Computed values

transition-state theory with Eckart tunneling on PBE0-D3(BJ)//ωB97X-D3(BJ) run on gas-phase reaction MoO2Br2 + SiH(OSiH3)3 → MoH(O)2Br + SiBr(OSiH3)3, second reactant: a molecular model of a hydride; surface modeled: silica (remark: not checked against measurements) finished: log10 of the rate constant in cm³ molecule⁻¹ s⁻¹ (100 °C, high-pressure limit) = -29.0, log10 of the rate constant in cm³ molecule⁻¹ s⁻¹ (200 °C, high-pressure limit) = -26.2, log10 of the rate constant in cm³ molecule⁻¹ s⁻¹ (300 °C, high-pressure limit) = -24.4, log10 of the rate constant in cm³ molecule⁻¹ s⁻¹ (400 °C, high-pressure limit) = -23.2